r2SCAN on r2SCAN+rVV10 geometries run on O-covered Ir(111) (0.25 ML, fcc sites, 2×2), O atom (bonded to C, and to Ir of the surface) of intact adsorbed acetone, coverage 0.98 per nm² finished: ground-state q_Bader(O) = -1.14 e, final-state partial charge on O from Bader analysis, including the charge of the core hole = -0.73 e, adsorbate's uptake of Bader electrons in response to core ionisation (overstates the charge transfer) = 0.71
r2SCAN run on β-gallia [#12], bismuth substitutional on gallium, charge 0, on the Ga site with 6 O at 1.94 to 2.07 Å finished: average net Bader charge of 3 oxygen atoms at a distance of 2.2 Å from the defect centre = -1.29 e, Bader charge of one O atom 2.3 Å from the defect center = -1.31 e, average net Bader charge of 2 oxygen atoms at a distance of 2.4 Å from the defect centre = -1.30 e, Bader charge of one O atom 3.1 Å from the defect center = -1.30 e, average net Bader charge of 2 gallium atoms at a distance of 3.2 Å from the defect centre = 2.00 e, q_Bader(Ga) at 3.3 Å from the defect centre (mean of 2 atoms, lower-valued of 2 distinct sets there) = 1.90 e
r2SCAN run on monoclinic hafnium dioxide, vacant oxygen site adjacent to a nitrogen substitutional on oxygen, charge +3, on the O site with 3 Hf at 2.04 to 2.14 Å finished: Bader charge of one O atom 3.5 Å from the defect center = -1.30 e, average net Bader charge of 2 oxygen atoms at a distance of 3.7 Å from the defect centre = -1.32 e, Bader charge of one O atom 3.9 Å from the defect center = -1.29 e, Bader charge of one O atom 4.4 Å from the defect center = -1.33 e, Bader charge of one O atom 4.5 Å from the defect center = -1.35 e, Bader charge of one O atom 4.9 Å from the defect center = -1.32 e
r2SCAN on r2SCAN+rVV10 geometries run on uncovered (111) face of copper, O atom (bonded to C, and to 2 Cu of the surface) of intact adsorbed HCHO, coverage 1.14 per nm² finished: ground-state q_Bader(O) = -1.11 e, final-state partial charge on O from Bader analysis, including the charge of the core hole = -0.76 e, adsorbate's uptake of Bader electrons in response to core ionisation (overstates the charge transfer) = 0.82